Simulation summary

RPBE gives Pt5AgCu3Al3 in P2/m, No. 10 a density of states within about 0.4 eV of the Fermi level of 0.219 states/eV per atom.

DFT (PBEsol) predicts that hexagonal Ni2In (remark: doubtful) has a density of states within about 0.2 eV of the Fermi level of 0.634 states/eV per atom.

r2SCAN meta-GGA predicts that Ge3C in C2/m, No. 12 (-1% equibiaxial strain in (010)) has a longest distance from Ge to its first shell of neighbours of 2.119 Å and a strain normal to the (010) plane of 0.434 %.

SevenNet-l3i5 (machine-learned potential) gives BaSrZrTiO6 in Pmm2, No. 25 a volume of 14.1 Å³/atom.

DFT-LDA predicts that orthorhombic calcium bromide (remark: doubtful: it includes the strain energy of another functional's geometry) has an energy of formation of -2.35 eV/atom. Experiment gives it a formation enthalpy of -682.8 kJ/mol.

DFT (PBEsol) predicts that Hf2ZrTiN4 in P2/m, No. 10 has a volume of 11.0 Å³/atom.

DFT-LDA gives Zn2HgS2Se in Cm (remark: doubtful) a static permittivity of 12.6.

DFT-LDA gives WSn3S8 in Imm2, No. 44 (remark: doubtful: it includes the strain energy of another functional's geometry) an energy of formation of -0.41 eV/atom.